According to MEAM (force field), monoclinic MnFe3Co10 in Pm has a transverse acoustic velocity vT in polycrystalline form of 2.947 km s⁻¹ and a Debye temperature ΘD from the average sound velocity of 438.5 K.